Cl/W(110) with 14.2 Cl atoms nm⁻² adsorbed on the originally clean surface, reaction 1/2 Cl2(g) → Cl(surface), surface area of 0.85 nm² per cell
functional: rev-vdW-DF2//r²SCAN+rVV10
remark: r2SCAN+rVV10 missed its lab check; a rebuilt layer, which a real surface needn't reach
ΔEr averaged over coverage from 0 to this value: -1.97 eV
mean energy of reaction for raising the coverage from 10.6 per nm² to this value: -0.61 eV

amorphous Al2O3 on amorphous SiO2, Si atom (bonded to 4 O at 1.61 to 1.65 Å; 6.4 Å into the amorphous SiO2 from the interface) in a stack
functional: HSE06
remark: one small model of the interface
IAO-derived net atomic charge q(Si) in the ground state: 1.85 e